Computed values

Formula & Theory & Remark & Result \\
\hline
reaction AlF(NH₂)₂(g) + e⁻ → Al(NH₂)₂⁻(g) + F(g) & ωB97M-V//ωB97X-D3(BJ) & not checked against measurements & 0 K thermochemical threshold energy 5.83 eV \\
the gas-phase abstraction CuI + CH3 → Cu + CH3I & CCSD(T)//ωB97X-D3(BJ) & the same calculation in ωB97M-V missed its lab check on activation energies; the saddle lies below the separated products; its basis overbinds saddles with such heavy atoms, so the barrier is probably too low & ΔH‡(298 K) relative to separated reactants on the doublet surface 27.0 kJ/mol \\